First-principles data

Q: What does r2SCAN give for H_i defect in amorphous Ga-Sn oxide, cation ratio Ga:Sn = 1:1 (remark: a learned potential made the glass; not checked against measurements; in r2SCAN it would probably ionise first at some sites)?
A: The standard deviation of the easiest single hop's barrier height over sites, for H hopping from metal to metal in charge state -1 is 0.57 eV.